Calculated properties

With transition-state theory on PBEsol, we obtain for a single W adatom on the Mo(110) surface alloy with 25 at.% Cr in the outermost layer (remark: not checked against measurements; the added element's arrangement is assumed; the prefactor is assumed, and may be tenfold off) a rate per path of exchange with a surface atom (25 °C) of 4.4e-16 s⁻¹, a rate per path of exchange with a surface atom (100 °C) of 1.5e-10 s⁻¹, a rate per path of exchange with a surface atom (250 °C) of 0.00032 s⁻¹ and a rate per path of exchange with a surface atom (400 °C) of 1.0 s⁻¹.
Calculations on a C atom (in C2H7NSi; bonded to 3 H and N; one of 2 alike) of reacted SiH3(NMe2) (split into C2H7NSi (on Ir and O), H (on Ir) and OH (with O from the slab, with no bond to the surface)) on Ir(111) with a quarter monolayer of O adsorbed at fcc hollows in a (2×2) pattern (coverage 0.98 per nm²) with r2SCAN+rVV10 (remark: other products may be lower) yield a bond length C-H of 1.09 Å, a bond length C-N of 1.48 Å and a height above the adsorbate-free surface's top heavy atom of 1.7 Å.
Calculations on silicon replacing hafnium paired with a hydrogen interstitial in m-hafnium oxide (net spin 1 μB at charge 0 and 0 μB at charge -1) with DD-r2SCAN + one-dimensional multiphonon theory with HSE06 coupling (remark: one charge is never the lowest (negative U); one vibration describes it poorly; such values missed their lab check badly, and real capture can be far faster) yield a direct multiphonon capture cross-section at 300 K (electron capture at charge 0) of 5.8e-17 cm².
With DD-PBE0 on HSE06 geometries, we obtain for tantalum replacing zirconium paired with a hydrogen interstitial in baddeleyite (zirconia) (charge +1, spin 1/2, about C1 symmetry, nucleus: Zr with 7 O at 2.05 to 2.25 Å, 3.4 Å from the atom with the most spin) (remark: hardly checked against measurements for such a metal; this charge is never the stable one; the isotropic part is numerically unsure by about 3 MHz; the isotropic part lacks core polarization) an isotropic ⁹¹Zr hyperfine coupling a of -12.3 MHz.
With LAK on r2SCAN geometries, we obtain for an O atom (bonded to 3 In; 2.71 Å from the defect) at an O vacancy holding two H (charge 0; as two H on metals; the missing O was bonded to 2 In and 2 Zn; nearest metals In at 2.1 Å, Zn at 2.3 Å, In at 2.4 Å, Zn at 2.6 Å and Zn at 3.7 Å) in amorphous indium gallium zinc oxide with an atomic ratio of In:Ga:Zn = 5:1:3 (remark: such values missed their lab check; a learned potential made the glass) a quadrupole coupling C_Q of ¹⁷O of 3.86 MHz.
With DD-RSH-CAM, we obtain for palladium replacing gallium in GaP (gallium phosphide) an emission width at 300 K (hole capture at charge -2) of 0.27 eV.
With LDA, we obtain for ZrO2 (polar orthorhombic Pca2₁) doped with Nd on 6.25% of the cation sublattice and charge-balanced by vacancies on 1.56% of O sites ((111) film at -2% biaxial strain, one quasi-random Zr30Nd2O63 cell, single domain, axis 1 the long one and 3 along the polarization as counted from fluorite) (remark: not checked against measurements; functionals disagree widely) a piezoelectric constant e33 of 0.42 C/m².
With RPBE//rev-vdW-DF2, we obtain for the reaction SiH3N(CH3)2* → N(CH3)2* + SiH3* on Ni-terminated δ-Ni2Si(100) (axes b < a < c) precovered with 22.9 Ni per nm² (1.05 nm² cell) an energy of the transition state relative to the gas-phase reactant of 0.39 eV and an energy of the transition state less that on the clean surface, both relative to the gas of 0.48 eV.
With HSE06, we obtain for germanium replacing gallium paired with magnesium replacing gallium in beta-gallium oxide (charge +1, spin 1/2, on the Ga site with 4 O at a mean 1.84 Å and the Ga site with 6 O at a mean 2.00 Å, about C1 symmetry, nucleus: Mg with 6 O at 1.99 to 2.11 Å, part of the defect, 2.1 Å from the atom with the most spin) (remark: the isotropic part lacks core polarization) a principal ²⁵Mg hyperfine value (smallest in size) of 1.05 MHz, a principal ²⁵Mg hyperfine value (middle in size) of 1.65 MHz and a principal ²⁵Mg hyperfine value (largest in size) of 1.71 MHz.
With HSE06, we obtain for Mg on Ga's site next to Zn on Ga's site in wurtzite GaN (P63mc) (charge -1, spin 1/2, about C1 symmetry, nucleus: Ga with 4 N at 1.92 to 1.95 Å, 1.92 Å from the atom with the most spin, mean of 2 alike) a net spin on the atom (in its Voronoi cell) of -0.005 electrons, a net s spin on the atom (in its PAW sphere) of -0.005 electrons, a net p spin on the atom (in its PAW sphere) of -0.011 electrons and a net d spin on the atom (in its PAW sphere) of 0.009 electrons.
With r2SCAN + harmonic transition-state theory, we obtain for an interfacial Ge dangling bond (Si₂Ge back-bonds) at SiO2 on unstrained Si0.25Ge0.75(001) (0.9 Å into the Si0.25Ge0.75 from interface 1, total charge 0, reaction: Ge• + HF → Ge-F + H) (remark: one path at one site in one model; the released atom ends up bonded, not free; an end point may not be fully relaxed; only H's modes are counted; no tunnelling; not checked against measurements) a kinetic isotope effect on the forward rate, hydrogen over deuterium (at 125 °C) of 6.3 and a kinetic isotope effect on the forward rate, hydrogen over deuterium (at 400 °C) of 3.0.
Calculations on the recoil ejection of F from the surface of clean Ge(100)-p(2×2) buckled-dimer surface after addition of 6.3 F atoms per nm² (kick along the outward normal to the F atom, which has 1 F-Ge bond to the surface and is outermost, 1.28 nm² cell at 0 K, one trajectory after a recoil of 5.165 eV) with r2SCAN molecular dynamics yield a rise of the F (at 7.84 fs) of 0.53 Å, a rise of the F (at 17.69 fs) of 1.06 Å, a rise of the F (at 30.83 fs) of 1.57 Å, a rise of the F (at 47.7 fs) of 2.08 Å and a rise of the F (at 67.21 fs) of 2.55 Å.